DFT results

crystal	case	method	remark	mean cation Bader charge in cation plane 1 [e]	mean cation Bader charge in cation plane 2 [e]	mean cation Bader charge in cation plane 3 [e]	mean cation Bader charge in cation plane 4 [e]	mean cation Bader charge in cation plane 5 [e]	mean cation Bader charge in cation plane 6 [e]
tetragonal PbTiO3(001) thin film (space group P4mm) with platinum (001) top and bottom electrodes shorted together	17 cation planes thick, ending in PbO, fcc Pt strained to fit the film, abrupt single-domain model, with Sr in place of all the outermost cations at its top interface, polarized away from the top interface, planes counted from the interface that the polarization points away from	r2SCAN+rVV10	not checked against measurements	1.58	2.27	1.43	2.29	1.43	2.29
short-circuited Pt(111)/wurtzite Zn0.67Mg0.33O(0001)/Pt(111) capacitor	8 cation monolayers, alloy ordered with zigzag chains of the minor cation, misfit taken up by straining the fcc Pt, atomically abrupt interfaces, no domain walls, numbering starts at the interface with negative polarization charge	r2SCAN+rVV10	not checked against measurements	1.41	1.40	1.41	1.41	1.41	1.41
short-circuited Ir(110)/wurtzite AlN(0001)/Ir(110) capacitor	8 cation monolayers numbered in the direction of the polarization, single-domain state, abrupt contacts to face-centred cubic Ir strained onto the film	r2SCAN+rVV10	not checked against measurements	2.39	2.40	2.40	2.40	2.40	2.40
short-circuited Al(111)/wurtzite Al0.67Sc0.33N(0001)/Al(111) capacitor	8 cation planes thick, ordered alloy with zigzag chains of the rarer cation, fcc Al strained to fit the film, abrupt single-domain model, with 2/3 N added for each outermost cation at its top interface, polarized toward the top interface, planes counted from the interface that the polarization points away from	r2SCAN+rVV10	not checked against measurements; an electrode reconstructed	2.22	2.23	2.22	2.23	2.23	2.23
polar orthorhombic Hf0.5Zr0.5O2(111) thin film (space group Pca2_1) with vanadium-terminated VN(111) top and bottom electrodes shorted together	6 cation planes thick, ordered alloy, rock-salt VN strained to fit the film, abrupt single-domain model, polarization counted from cubic fluorite, planes counted from the interface that the polarization points away from	r2SCAN+rVV10	not checked against measurements; the electrode is strained by up to 6.9%; an electrode reconstructed	2.41	2.67	2.67	2.67	2.67	2.16
short-circuited MoN(0001)/AlN(0001)/MoN(0001) capacitor with a wurtzite film and N-terminated electrodes	abrupt single-domain model, 8 cation planes across the film, NiAs-type MoN lattice-matched to the film by strain, polarization pointing toward higher plane numbers	r2SCAN+rVV10	not checked against measurements; an electrode reconstructed	2.40	2.40	2.40	2.40	2.40	2.40
MFM capacitor at V = 0 (film: Pca21 HfO2 (001), both electrodes: NbN (111) with N termination)	8-cation-layer single-domain film, rock-salt NbN electrodes strained to match it, atomically abrupt interfaces, polarization relative to the cubic fluorite phase, layers counted from the interface at the tail of the polarization vector	r2SCAN+rVV10	not checked against measurements; an electrode reconstructed	2.62	2.65	2.65	2.65	2.65	2.66
shorted metal-ferroelectric-metal structure of Pca2_1 Hf0.5Zr0.5O2(001) with W(110) as top and bottom electrodes	8 cation planes thick, ordered alloy, bcc W strained to fit the film, abrupt single-domain model, polarization counted from cubic fluorite, with 1/2 O removed and 1/2 F added for each outermost cation at its top interface, polarized toward the top interface, planes counted from the interface that the polarization points away from	r2SCAN+rVV10	not checked against measurements	2.45	2.67	2.67	2.67	2.67	2.67
shorted metal-ferroelectric-metal structure of Pca2_1 Hf0.5Zr0.5O2(111) with Ru(0001) as top and bottom electrodes	6 cation planes thick, ordered alloy, hcp Ru strained to fit the film, abrupt single-domain model, polarization counted from cubic fluorite, with 1/2 O removed and 1/2 N added for each outermost cation at its top interface, polarized toward the top interface, planes counted from the interface that the polarization points away from	r2SCAN+rVV10	not checked against measurements	2.57	2.67	2.67	2.67	2.67	2.45
a shorted capacitor of polar (Pca21) Hf0.5Zr0.5O2 (001) between Ti-ended TiN(111) electrodes	8 cation planes thick, ordered alloy, rock-salt TiN strained to fit the film, abrupt single-domain model, polarization counted from cubic fluorite, with 1/6 O removed for each outermost cation at its top interface, polarized away from the top interface, planes counted from the interface that the polarization points away from	r2SCAN+rVV10	not checked against measurements; the film became distorted at an interface	2.11	2.67	2.67	2.67	2.67	2.63
wurtzite-phase AlN(0001) capacitor with LaO-terminated LaNiO3(001) top and bottom electrodes shorted together	8 cation planes thick, cubic perovskite LaNiO3 strained to fit the film, abrupt single-domain model, planes counted from the interface that the polarization points away from	r2SCAN+rVV10	not checked against measurements; an electrode reconstructed	2.38	2.40	2.40	2.40	2.40	2.40
a shorted capacitor of tetragonal (P4mm) PbTiO3 (001) between SrO-ended SrRuO3(001) electrodes	17 cation planes thick, ending in TiO2, cubic perovskite SrRuO3 strained to fit the film, abrupt single-domain model, with Sn in place of all the outermost cations at its top interface, polarized away from the top interface, planes counted from the interface that the polarization points away from	r2SCAN+rVV10	not checked against measurements	2.58	1.40	2.32	1.44	2.32	1.44
metal–ferroelectric–metal stack (P4mm BaTiO3 (001) film, TiC (001) electrodes, short-circuited)	17 cation planes thick, ending in BaO, rock-salt TiC strained to fit the film, abrupt single-domain model, planes counted from the interface that the polarization points away from	r2SCAN+rVV10	not checked against measurements; the electrode is strained by up to 8.2%	1.50	2.27	1.56	2.28	1.56	2.28
short-circuited NiSi2(111)/Al0.75Sc0.25N(0001)/NiSi2(111) capacitor with a wurtzite film and Si-terminated electrodes	8 cation planes thick, ordered alloy with zigzag chains of the rarer cation, fluorite-type NiSi2 strained to fit the film, abrupt single-domain model, planes counted from the interface that the polarization points away from	r2SCAN+rVV10	not checked against measurements	2.25	2.26	2.26	2.26	2.26	2.26
MFM capacitor of tetragonal (P4mm) PbTiO3 (001) with its Ir-terminated IrAl(001) top and bottom electrodes shorted	16 cation planes thick, ending in TiO2 below and PbO above, CsCl-type IrAl strained to fit the film, abrupt single-domain model, polarized away from the top interface, planes counted from the interface that the polarization points away from	r2SCAN+rVV10	not checked against measurements; the electrode is strained by up to 8.3%	1.38	2.28	1.43	2.30	1.43	2.30
short-circuited Ag(111)/wurtzite AlN(0001)/Ag(111) capacitor	8 cation monolayers numbered in the direction of the polarization, single-domain state, abrupt contacts to face-centred cubic Ag strained onto the film	r2SCAN+rVV10	not checked against measurements; the electrode is strained by up to 5.3%; an electrode reconstructed	2.39	2.40	2.40	2.40	2.40	2.40
a shorted capacitor of polar (Pca21) HfO2 (001) between LaO-ended LaNiO3(001) electrodes	8 cation planes thick, cubic perovskite LaNiO3 strained to fit the film, abrupt single-domain model, polarization counted from cubic fluorite, planes counted from the interface that the polarization points away from	r2SCAN+rVV10	not checked against measurements; the electrode is strained by up to 6.6%; an electrode reconstructed	2.62	2.66	2.66	2.66	2.66	2.66
slab of Pca2_1 Hf0.5Zr0.5O2(111) in contact on both sides with the (111) surface of short-circuited rhodium electrodes	6 cation planes thick, ordered alloy, fcc Rh strained to fit the film, abrupt single-domain model, polarization counted from cubic fluorite, polarized from bottom to top, with one O vacancy just above cation plane 1 from the bottom (by its place in the cubic fluorite), on a site that is fourfold in the bulk, one per 45 Å², neutral cell, planes counted from the interface that the polarization points away from	r2SCAN+rVV10	not checked against measurements	2.52	2.66	2.67	2.67	2.67	2.53
tetragonal BaTiO3(001) thin film (space group P4mm) with platinum (001) top and bottom electrodes shorted together	25 cation planes thick, ending in TiO2, fcc Pt strained to fit the film, abrupt single-domain model, planes counted from the interface that the polarization points away from	r2SCAN+rVV10	not checked against measurements	2.18	1.57	2.29	1.56	2.29	1.56
short-circuited Ti(0001)/wurtzite Ga0.67Sc0.33N(0001)/Ti(0001) capacitor	8 cation planes thick, ordered alloy with zigzag chains of the rarer cation, hcp Ti strained to fit the film, single domain, planes counted from the interface that the polarization points away from	r2SCAN+rVV10	not checked against measurements; an electrode reconstructed; an interface reacted	0.34	1.68	1.69	1.69	1.70	1.70
a shorted capacitor of wurtzite Al0.67Sc0.33N (0001) between Al-ended CoAl(001) electrodes	8 cation planes thick, ordered alloy with zigzag chains of the rarer cation, CsCl-type CoAl strained to fit the film, abrupt single-domain model, planes counted from the interface that the polarization points away from	r2SCAN+rVV10	not checked against measurements	2.21	2.23	2.23	2.23	2.23	2.23
a shorted capacitor of polar (Pca21) Hf0.5Zr0.5O2 (001) between Cu(110) electrodes	8 cation planes thick, ordered alloy, fcc Cu strained to fit the film, abrupt single-domain model, polarization counted from cubic fluorite, planes counted from the interface that the polarization points away from	r2SCAN+rVV10	not checked against measurements	2.59	2.67	2.67	2.68	2.68	2.68
VN(110)/w-AlN(0001)/VN(110) heterostructure under short-circuit boundary conditions	monodomain film of 8 cation layers, rocksalt VN electrodes strained to the film lattice, sharp interfaces, layer index increasing along P	r2SCAN+rVV10	not checked against measurements; the electrode is strained by up to 7.3%; an electrode reconstructed	2.40	2.40	2.40	2.40	2.40	2.40
a shorted capacitor of polar (Pca21) Hf0.5Zr0.5O2 (001) between Mo(110) electrodes	8 cation planes thick, ordered alloy, bcc Mo strained to fit the film, abrupt single-domain model, polarization counted from cubic fluorite, with 1/2 O removed and 1/2 F added for each outermost cation at its top interface, polarized toward the top interface, planes counted from the interface that the polarization points away from	r2SCAN+rVV10	not checked against measurements	2.45	2.67	2.67	2.67	2.67	2.67